Simulation summary

Q: What does r2SCAN+rVV10 give for Sr₂ZnP₂ in Cmc2₁, #36 (at a temperature of 300 K)?
A: The lattice thermal conductivity is 1.3 W/m·K, the phonon thermal conductivity of the isotopically pure crystal is 1.4 W/m·K, the lattice thermal conductivity of a polycrystal with 100 nm grains is 1.1 W/m·K, the lattice thermal diffusivity is 0.86 mm²/s, the constant-volume heat capacity is 1.56 MJ/(m³ K) and the heat-capacity-weighted relative anharmonic linewidth (% of phonon frequency) is 3.6.